{"compound": "hexagonal Ge1 Mn2", "space_group": "P63/mmc", "system": "Sb-on-Ge substitution, 1 in 12", "method": "GGA-PBEsol", "lattice parameter a [angstrom]": 4.130, "lattice parameter c [angstrom]": 5.003, "average of the 11 shortest interatomic distances from the doping site [angstrom]": 2.642, "per-atom volume change ΔV/V0 [%]": 1.524}
{"compound": "CaYPt2", "space_group": "Amm2", "method": "r²SCAN", "lattice parameter a [angstrom]": 4.318, "length of lattice vector b [angstrom]": 3.887, "lattice parameter c [angstrom]": 10.67, "crystal density [g/cm³]": 9.627, "average nearest-neighbor distance ⟨dNN⟩ [angstrom]": 2.867, "shortest interatomic distance [angstrom]": 2.785}